We ran r2SCAN on an O atom (bonded to 1 In, 1 Ga and 2 Zn; 3.65 Å from the defect) at interstitial H (charge +1; as a hydroxyl; nearest metals Zn at 2.4 Å, Zn at 2.4 Å, In at 2.5 Å, In at 2.6 Å and In at 2.7 Å) in In-Ga-Zn oxide (amorphous, 2:1:3 metal atomic ratio) (remark: such values missed their lab check; a learned potential made the glass; the sign means little, as η is near 1) and found that its nuclear quadrupole coupling constant C_Q of ¹⁷O is 1.82 MHz and its η_Q is 0.92.
We ran LAK on r2SCAN geometries on an O atom (bonded to 4 Zn; 3.15 Å from the defect) at interstitial H (charge +1; as a hydroxyl; nearest metals Ga at 2.3 Å, Zn at 2.6 Å, Zn at 2.6 Å, Ga at 3.1 Å and Zn at 3.1 Å) in a-GaZnO (Ga:Zn = 2:1) (remark: such values missed their lab check; a learned potential made the glass; the sign means little, as η is near 1) and found that its nuclear quadrupole coupling constant C_Q of ¹⁷O is 1.89 MHz.
When an O atom (bonded to 2 In and 1 Ga; 3.40 Å from the defect) at an O vacancy (charge +2; the missing O was bonded to 2 In, 1 Ga and 1 Zn; nearest metals In at 2.1 Å, Ga at 2.2 Å, In at 2.3 Å, Zn at 2.6 Å and In at 3.2 Å) in In-Ga-Zn oxide (amorphous, 2:3:1 metal atomic ratio) is calculated with HSE06 on r2SCAN geometries (remark: such values missed their lab check; a learned potential made the glass), the nuclear quadrupole coupling constant C_Q of ¹⁷O is 5.58 MHz.
We ran HSE06 on r2SCAN geometries on an O atom (bonded to 1 Ga and 2 Zn; 3.90 Å from the defect) at interstitial H (charge +1; as a hydroxyl; nearest metals Ga at 2.4 Å, Ga at 2.5 Å, Ga at 2.6 Å, Zn at 2.9 Å and Zn at 3.1 Å) in a-GaZnO (Ga:Zn = 1:1) (remark: such values missed their lab check; a learned potential made the glass; includes a lasting rearrangement of the glass; the sign means little, as η is near 1) and found that its nuclear quadrupole coupling constant C_Q of ¹⁷O is 3.98 MHz.
When an O atom (bonded to 3 In at 2.09 to 2.22 Å) in amorphous In-Ga oxide (In:Ga = 2:1) (defect-free, quenched sample 8) is calculated with r2SCAN (remark: such values missed their lab check; a learned potential made the glass), the nuclear quadrupole coupling constant C_Q of ¹⁷O is 5.94 MHz and the η_Q is 0.49.
When an O atom (bonded to 4 Ga; to 3 Ga without the defect; 2.90 Å from the defect) at an O vacancy with one H 2.9 Å away (charge -1; as H on metal; the missing O was bonded to 3 Ga; the metals nearest to the vacant site are Ga at 1.6 Å, Ga at 1.6 Å, Ga at 2.1 Å, Ga at 3.4 Å and Ga at 3.4 Å) in amorphous Ga-Zn oxide (Ga:Zn = 5:1) is calculated with r2SCAN (remark: such values missed their lab check; a learned potential made the glass; metals trap two of the electrons), the nuclear quadrupole coupling constant C_Q of ¹⁷O is 3.33 MHz and the η_Q is 0.29.
When an O atom (neighbours Zn at 1.96 Å (which has 4 O), Zn at 1.99 Å (3 O), Zn at 2.06 Å (4 O), Zn at 2.10 Å (5 O); 2.49 Å from the defect) at an O vacancy (charge 0; the missing O was bonded to 1 Ga and 2 Zn; nearest metals Zn at 1.6 Å, Zn at 1.6 Å, Ga at 1.6 Å, Zn at 3.2 Å and Zn at 3.4 Å) in a-GaZnO (Ga:Zn = 1:5) is calculated with LAK on r2SCAN geometries (remark: such values missed their lab check; a learned potential made the glass), the nuclear quadrupole coupling constant C_Q of ¹⁷O is 3.38 MHz and the η_Q is 0.64.
When an O atom (bonded to 1 In, 1 Ga and 1 Zn at 1.81 to 2.08 Å) in In-Ga-Zn oxide (amorphous, 1:4:1 metal atomic ratio) (melt-quench model no. 4, without defects) is calculated with HSE06 on r2SCAN geometries (remark: such values missed their lab check; a learned potential made the glass), the nuclear quadrupole coupling constant C_Q of ¹⁷O is 5.35 MHz.
When an O atom (bonded to 1 In and 2 Ga at 1.83 to 2.10 Å) in a-InGaO (In:Ga = 1:5) (melt-quench model no. 4, without defects) is calculated with HSE06 on r2SCAN geometries (remark: such values missed their lab check; a learned potential made the glass), the nuclear quadrupole coupling constant C_Q of ¹⁷O is 5.92 MHz.
When an O atom (bonded to 3 Ga at 1.83 to 1.93 Å) in a-InGaO (In:Ga = 1:2) (melt-quench model no. 3, without defects) is calculated with HSE06 on r2SCAN geometries (remark: such values missed their lab check; a learned potential made the glass), the nuclear quadrupole coupling constant C_Q of ¹⁷O is 6.61 MHz.
We ran r2SCAN on an O atom (of a hydroxyl; neighbours In at 2.26 Å (which has 6 O), In at 2.28 Å (7 O), In at 2.39 Å (6 O), In at 2.54 Å (6 O); H at 0.981 Å; 0.98 Å from the defect) at interstitial H (charge +1; as a hydroxyl; nearest metals In at 2.6 Å, In at 2.7 Å, In at 2.7 Å, Ga at 2.8 Å and In at 3.0 Å) in In-Ga-Zn oxide (amorphous, 3:2:1 metal atomic ratio) (remark: such values missed their lab check; a learned potential made the glass) and found that its nuclear quadrupole coupling constant C_Q of ¹⁷O is -5.83 MHz and its η_Q is 0.38.